r²SCAN gives neutral V_Al (site 3 of 3) in ordered Ga0.25Al0.75Sb0.5As0.5 (Pm) (32-atom cell) a mean outward displacement of first-shell atoms from the defect site of -0.151 Å and a displacement d_max of the most displaced host atom of 0.190 Å. rev-vdW-DF2 predicts that a neutral Te vacancy (site 2 of 4) in W3MoS4Te4 (P3m1) (36-atom cell) has a mean outward displacement of first-shell atoms from the defect site of -0.193 Å and a displacement d_max of the most displaced host atom of 0.222 Å. PBEsol predicts that neutral V_O (site 2 of 4) in ordered Cd0.5Zn0.5WO4 (P2) (24-atom cell) has a mean outward displacement of first-shell atoms from the defect site of -0.195 Å and a displacement d_max of the most displaced host atom of 0.769 Å. PBEsol predicts that neutral V_Al (site 4 of 6) in Al3AsSb2 (P3m1) (36-atom cell) has a mean outward displacement of first-shell atoms from the defect site of -0.411 Å and a displacement d_max of the most displaced host atom of 0.432 Å. PBEsol predicts that a neutral Al vacancy (site 3 of 6) in Ti2NbMoAl12 (Pmmm) (32-atom cell) has a mean outward displacement of first-shell atoms from the defect site of -0.055 Å and a displacement d_max of the most displaced host atom of 0.167 Å. PBEsol gives neutral As_Sb in As2GaIn2Sb (P3m1) (24-atom cell) a mean outward displacement of first-shell atoms from the defect site of -0.122 Å and a displacement d_max of the most displaced host atom of 0.162 Å. PBEsol gives a neutral As-on-In antisite (site 1 of 3) in In6P3As2Sb (P-4m2) (24-atom cell) a mean outward displacement of first-shell atoms from the defect site of -0.045 Å and a displacement d_max of the most displaced host atom of 0.064 Å. PBE predicts that neutral Cd_Te (next to 1 Cd and 3 Zn) in ordered Cd0.5Zn0.5Te (R3m) (28-atom cell) has a mean outward displacement of first-shell atoms from the defect site of 0.118 Å and a displacement d_max of the most displaced host atom of 0.440 Å. PBE+D3(BJ) gives neutral V_Se (site 1 of 3) in ordered MoS0.75Se0.75Te0.5 (Pm) (24-atom cell) a mean outward displacement of first-shell atoms from the defect site of -0.031 Å and a displacement d_max of the most displaced host atom of 0.093 Å. PBEsol gives neutral V_O (site 1 of 2) in ordered Mg0.5Zn0.5SnO3 (R3) (40-atom cell) a mean outward displacement of first-shell atoms from the defect site of 0.026 Å and a displacement d_max of the most displaced host atom of 0.260 Å. PBEsol gives a neutral Sn vacancy in TaSnS2 (P63/mmc) (32-atom cell) a mean outward displacement of first-shell atoms from the defect site of -0.047 Å and a displacement d_max of the most displaced host atom of 0.047 Å. PBEsol predicts that neutral V_Cu (8-fold site) in CaCu5 (P6/mmm) (36-atom cell) has a mean outward displacement of first-shell atoms from the defect site of -0.002 Å and a displacement d_max of the most displaced host atom of 0.037 Å. PBEsol predicts that neutral V_Cd in CdO (Imm2) (under -1% of biaxial strain in the (110) plane, 32-atom cell) has a mean outward displacement of first-shell atoms from the defect site of 0.212 Å and a displacement d_max of the most displaced host atom of 0.225 Å. PBEsol gives neutral V_O (site 2 of 2) in GeLi4O4 (Cmcm) (36-atom cell) a mean outward displacement of first-shell atoms from the defect site of 0.074 Å and a displacement d_max of the most displaced host atom of 0.240 Å. r²SCAN predicts that a neutral O vacancy (site 5 of 6) in MgCd3Zn2O6 (P3m1) (36-atom cell) has a mean outward displacement of first-shell atoms from the defect site of -0.296 Å and a displacement d_max of the most displaced host atom of 0.311 Å. PBE gives neutral Ni_Sn (11-fold site) in Ni7Sn4 (P-6m2) (33-atom cell) a mean outward displacement of first-shell atoms from the defect site of -0.093 Å and a displacement d_max of the most displaced host atom of 0.134 Å. PBE gives neutral Ge_Zr (site 2 of 2) in ordered ZrGe0.5Si0.5O4 (I-4) (24-atom cell) a mean outward displacement of first-shell atoms from the defect site of -0.033 Å and a displacement d_max of the most displaced host atom of 0.100 Å. PBE predicts that a neutral Si-on-Mn antisite in CaMnSi (P4/nmm) (24-atom cell) has a mean outward displacement of first-shell atoms from the defect site of 0.155 Å and a displacement d_max of the most displaced host atom of 0.180 Å. PBEsol predicts that neutral Bi_Tl in BiSe2Tl (R-3m) (under +1.2% of biaxial strain in the (0001) plane (on the ordered crystal's own axes), 28-atom cell) has a mean outward displacement of first-shell atoms from the defect site of -0.176 Å and a displacement d_max of the most displaced host atom of 0.188 Å. PBEsol gives neutral V_Ba in ordered BaZr0.5Ti0.5O3 (Fm-3m) (40-atom cell) a mean outward displacement of first-shell atoms from the defect site of 0.073 Å and a displacement d_max of the most displaced host atom of 0.075 Å. PBE gives neutral V_O (site 4 of 4) in monoclinic LaO4Ta (24-atom cell) a mean outward displacement of first-shell atoms from the defect site of 0.023 Å and a displacement d_max of the most displaced host atom of 0.163 Å. r2SCAN+D3(BJ) predicts that neutral V_S (next to 3 Pt) in PtS2Se2Sn (P3m1) (24-atom cell) has a mean outward displacement of first-shell atoms from the defect site of 0.062 Å and a displacement d_max of the most displaced host atom of 0.091 Å. PBE predicts that neutral V_Lu in rock-salt LuS (Fm-3m) (32-atom cell) has a mean outward displacement of first-shell atoms from the defect site of -0.018 Å and a displacement d_max of the most displaced host atom of 0.018 Å. PBE+D3(BJ) gives a neutral Se vacancy in Se (P3121) (27-atom cell) a mean outward displacement of first-shell atoms from the defect site of -0.117 Å and a displacement d_max of the most displaced host atom of 0.154 Å.